r²SCAN gives Ca2ScTaN4 (space group P2/m) an E_above_hull of 24 meV per atom, an atomisation energy per atom of 6.04 eV per atom, a density ρ of 6.04 g/cc and a formation enthalpy with spin-orbit coupling of -1.629 eV per atom.